Computed values

NH2/Ge(100)-(2×1)-Cl (one Cl bonded to each dimer atom), molecularly adsorbed at 0.78 per nm² / r²SCAN+rVV10 (remark: at best metastable, as a reacted form is lower in r2SCAN+rVV10; a bond of the surface opens) / shortest bond from adsorbate N to surface Ge 1.83 Å / largest change in N-H bond length on adsorption -0.008 Å